Calculated properties

crystal & space group & case & functional & remark & result \\
\hline
alpha-phase Al$_2$O$_3$ with a clean exposed (1$\bar{1}$02) plane & - & ordered monolayer of the amine C18H39N (R-NH2 → RNH2*, R = octadecyl), surface density 2.74 molecules per nm², 2 in each cell & rev-vdW-DF2 & - & number of gauche dihedrals in the tail chains 0 per cell; average number of bonds formed with the substrate 1 per molecule; mean bond length between adsorbate N and surface Al 2.01 Å \\
amorphous In-Ga-Zn oxide (In:Ga:Zn = 4:1:1) & - & O atom (bonded to 3 In and 1 Zn at 1.88 to 2.24 Å), defect-free, quenched sample 7 & LAK on r2SCAN geometries & such values missed their lab check; a learned potential made the glass & ¹⁷O NMR quadrupolar coupling parameter C_Q -1.05 MHz \\
m-ZrO$_2$ & - & gold at the zirconium position (AuZr), spin magnetic moments of 0 and 1 μB in charge states -1 and -2, respectively & HISS & such values missed their lab check & vertical luminescence energy for conduction-band electron capture, initial defect charge -1 0.76 eV; optical ionization energy (vertical) for electron detrapping from charge -2 3.77 eV \\
interstitial Mn in a-SiCN:H with 39 at.% H & - & charge +2, Fermi level at the gap centre, ⟨lowest-energy site⟩ averaged over the simulation cells & r2SCAN+rVV10 on r2SCAN geometries & not checked against measurements; the glass is a bond-switching model; the glass settled further in some cells & dissolution energy relative to bulk Mn 2.76 eV; E$_{sol}$ (ref. free Mn atom) -0.70 eV \\
aqueous conversion of [ReO3(C4H5O6)(H2O)] (distorted octahedral, singlet, ligand bound by 1 alcohol O and 1 carboxyl O, protonated at alcohol O and carboxyl O ×2) to [ReO2(C4H4O6)(OH)(H2O)] (octahedral, singlet, ligand bound by 1 alcohol O and 1 carboxyl O, protonated at alcohol O and carboxyl O) & - & balanced by liquid water; ligand, in any protonation state: L-tartrate & r2SCAN-D4/SMD//B3LYP-D4 with no outer waters & not checked against measurements & standard Gibbs free energy change at 25 °C 4.6 kJ mol⁻¹ \\
regular bond between Al and O near the interface of amorphous Al$_2$O$_3$ on (001) SnO & - & 0.4 Å into the amorphous Al2O3 from interface 1, total charge 0, reaction: Al-O + HF → Al-F + H-O & RPBE + transition-state theory with a kT/h prefactor & one path at one site in one model; the bonds that change differ from those named; an end point may not be fully relaxed; may include a change elsewhere in the stack; more than one step, with one saddle converged; HSE06 and r2SCAN have different tops; not checked against measurements & log10 k$_r$ (s⁻¹, ZPE-corrected, T = 125 °C) 2.3; log10 k$_r$ (s⁻¹, ZPE-corrected, T = 400 °C) 6.9 \\
4 layers of GaSe stacked AbbA BccB CbbC BccB (anion sites in capitals) & - & stacking listed bottom to top, anions in uppercase & LDA & not checked against measurements & change in average atomic-site electrostatic potential from layer 1 to layer 2 (numbered from the bottom up) -22.3 mV; change in average atomic-site electrostatic potential from layer 2 to layer 3 (numbered from the bottom up) 1.1 mV; change in average atomic-site electrostatic potential from layer 3 to layer 4 (numbered from the bottom up) -10.0 mV \\
molybdenum carbide MoC & P$\bar{6}$m2, hexagonal & chromium diffusing by the vacancy mechanism, on the Mo sublattice, in a pair with one Mo vacancy & r²SCAN & - & net Bader charge of the Cr atom in the transition state 1.23 e; m_Cr at the TS 1.23 Bohr magnetons; saddle-point relaxation volume -2.7 Å3; d$_{min}$(Cr-C) at the TS 2.14 Å \\
CHCHCCH* → CHCCH* + CH* on the Mo/Si-terminated tetragonal MoSi$_2$(110) surface & - & - & harmonic transition-state theory on r2SCAN+rVV10//rev-vdW-DF2 & the same calculation in rev-vdW-DF2 missed its lab check on barriers & log10 k$_{fwd}$ (s⁻¹) at 200 °C -2.0; log10 k$_{fwd}$ (s⁻¹) at 300 °C 0.7; log10 k$_{fwd}$ (s⁻¹) at 400 °C 2.7; log10 of the site-normalized backward rate constant in s⁻¹ at unit coverages, 300 °C -4.7 \\
cleavage of the Si–O bond of Si(OH)$_3$-OH by F⁻ in water & - & 4 additional explicit waters, etchant concentration 1 mol/L, associative mechanism, alternative to the lowest-energy path located & PBE0-D3(BJ)/SMD//B3LYP-D4 & this method missed its lab check & Gibbs energy of activation at 25 °C taken as the largest increase from the reactants or any preceding minimum 72.7 kJ mol⁻¹ \\
freestanding Hf$_{0.5}$Zr$_{0.5}$O$_2$ membrane with (100) faces and 8 cation layers, derived from the tetragonal P42/nmc polymorph & - & 3 NH$_3$ adsorbed on each side of the slab per 37 Å² cell, Hf and Zr on alternating planes, indexed to a 3.6 × 3.6 × 5.2 Å bulk cell & LDA on r2SCAN+rVV10 geometries & not checked against measurements; the bare film is only metastable & total-energy change on adsorption per NH$_3$ added to the pristine slab (negative if stabilizing) -1.392 eV \\
excess Ru atom in non-crystalline TiSi$_2$O$_6$ & - & E$_F$ at midgap & r2SCAN+rVV10 on r2SCAN geometries & not checked against measurements; a learned potential made the glass; a higher charge may be more stable & energetically favoured charge state 2 e \\
gallium zinc oxide (amorphous, 2 Ga per 1 Zn) & - & Ga atom (neighbours O at 1.89, 1.91, 1.92, 1.99 and 2.10 Å; nearest metal Zn at 2.73 Å; 3.94 Å from the defect) at an O vacancy (charge +2; the missing O was bonded to 2 Ga and 1 Zn; nearest metals Ga at 1.9 Å, Ga at 2.0 Å, Zn at 2.0 Å, Zn at 3.2 Å and Ga at 3.3 Å) & LAK on r2SCAN geometries & such values missed their lab check; a learned potential made the glass; includes a lasting rearrangement of the glass & ⁷¹Ga quadrupole coupling constant (C_Q) 24.8 MHz; asymmetry parameter η of the electric field gradient tensor 0.51 \\
AlP:Mg (F-43m, N_Mg = 7.6×10²⁰ cm⁻³, 3.12% of Al sites) & - & neutral dopants in a periodic supercell, undoped r2SCAN lattice parameters, without SOC & LAK on r2SCAN geometries & not checked against measurements & E$_V$ − E$_F$ 0.105 eV; depth of E$_F$ below the CB edge 2.462 eV \\
indium zinc oxide (amorphous, 1 In per 2 Zn) & - & Zn atom (bonded to 5 O; to 4 O without the defect; 3.74 Å from the defect) at interstitial H (charge -1; as H on metal; nearest metals Zn at 1.8 Å, In at 2.0 Å, In at 2.1 Å, Zn at 2.9 Å and Zn at 2.9 Å) & HSE06 on r2SCAN geometries & such values missed their lab check; a learned potential made the glass; usually not the lowest form at this charge; includes a lasting rearrangement of the glass & ⁶⁷Zn quadrupole coupling C_Q (eQV_zz/h) -14.0 MHz \\
polar Pca2₁ HfO$_2$ with cation-site fractions of 6.25% Ca and 12.5% Ta & - & zero stress, single Hf$_{26}$Ta$_4$Ca$_2$O$_{64}$ SQS, lowest-energy unconstrained switching path found, 32 f.u. reversed & PBEsol & not checked against measurements & switching barrier E$_b$ 45.2 meV per formula unit \\
a-In-Ga-Zn-O (In:Ga:Zn = 2:1:2) containing an O_i defect & - & at a site where it rests at charge 0 as a peroxide ion, with O bonded to Ga at 1.93 Å, In at 2.32 Å, In at 2.50 Å, and O bonded to Ga at 1.99 Å, Zn at 2.05 Å, Fermi level at the conduction band minimum, against ½O2 & HSE06 & a learned potential made the glass; not checked against measurements, and a related check on crystals missed; one site in one model; includes a lasting rearrangement of the glass & E$_{form}$, charge state -2 -0.53 eV \\
rutile SnO2 & P42/mnm & Ga on Sn's site next to N on O's site, charge -1, spin 1/2, about C2v symmetry, nucleus: O with 3 Sn at 2.05 to 2.07 Å, 3.22 Å from the atom with the most spin, mean of 2 alike & DD-PBE0 on HSE06 geometries & - & isotropic hyperfine parameter a for ¹⁷O 2.39 MHz; ¹⁷O dipolar hyperfine coupling T (A∥ = a$_{iso}$ + 2T) 0.30 MHz; electric quadrupole interaction constant eQV_zz/h of O-17 6.34 MHz; Voronoi spin population of the atom -0.003 electrons \\
Pt on Si's site with added H near the interface of SiO2 on Si0.75Ge0.25(001) strained to Si & - & distance from interface 1 into the Si$_{0.75}$Ge$_{0.25}$: 3.4 Å & r²SCAN & one site in one model; this method missed its lab check & Pt-H bond distance, charge state -1 1.623 Å; harmonic wavenumber of the Pt-H stretching vibration for charge state -1 1933 cm^-1; anharmonic platinum-hydrogen stretching wavenumber, charge -1 1830 cm^-1; harmonic Pt-D bond-stretching wavenumber, charge state q = -1 1371 cm^-1; ν$_{anh}$(Pt-D), charge -1 1319 cm^-1 \\
wurtzite AlN & P63mc & Pd on Al's site, charge +1, spin 1, about C3v symmetry, nucleus: N with 3 Al at 1.93 to 1.94 Å and 1 Pd at 2.00 Å, 2.0 Å from the atom with the most spin & HSE06 & - & smallest-magnitude principal value of the ¹⁴N hyperfine tensor 2.49 MHz; principal component of A(¹⁴N) with the second-largest magnitude 2.49 MHz; largest-magnitude principal value of the ¹⁴N hyperfine tensor -3.10 MHz; core-polarization contribution to the ¹⁴N isotropic hyperfine coupling constant 0.21 MHz \\
the gas-phase abstraction SnCl2 + CH3 → SnCl + CH3Cl & - & - & PW6B95-D3(BJ)//ωB97X-D3(BJ) & - & enthalpy change of the reaction at 298 K 47.9 kJ mol⁻¹ \\
reactant adduct in the vapor-phase ligand-exchange step NbF$_5$ + SiCl(CH$_3$)$_3$ → NbClF$_4$ + SiF(CH$_3$)$_3$ & - & singlet state & ωB97X-D3(BJ) & - & niobium–fluorine distance for the bond that the reaction cleaves 1.88 Å; Mayer bond order of the Nb–F bond broken in the reaction 0.87; silicon–chlorine distance for the bond that the reaction cleaves 2.14 Å; Mayer bond order of the Si–Cl bond broken in the reaction 0.84; Nb–Cl separation for the bond created by the reaction 2.72 Å; Nb–Cl Mayer BO (bond made in the reaction) 0.39 \\
reactant-side complex (gas-phase protolysis, Ti(CH$_3$)(NH$_2$)Cl$_2$ + NH$_3$ → Ti(CH$_3$)(NH$_2$)$_2$Cl + HCl) & - & singlet state & ωB97X-D3(BJ) & - & S$_{rel}$ (298 K, 1 bar, separated reactants as zero) -148.5 J/(mol K); sum of Hirshfeld atomic charges Σq over the fragment from reactant 1 -0.23 e \\
bare GaN (10$\bar{1}$0) substrate & - & surface N atom (bonded to 3 Ga, and to Ga of the adsorbate; level with the adsorbate-free surface's top heavy atom) beside intact adsorbed GaMe3, adsorbate coverage of 1.01 per nm² & r2SCAN+rVV10 & at best metastable, as a reacted form is lower & shortest N–Ga bond 1.86 Å; maximum N–Ga bond length 1.93 Å; distance from surface N to the bonded Ga atom of the adsorbate 2.09 Å \\